DFT results

GaN(0001) with Cl:Ga(top) = 3:4, etch step *GaCl2 + HCl(g) → *GaCl2-Cl + H (on 1 N), where Cl is shared with Ga and Ga (HCl splitting its H-Cl bond), surface area of 1.05 nm² per cell | r2SCAN+rVV10 (remark: the polar slab has an unscreened field) | length of the new Ga-Cl bond in the product: 2.34 Å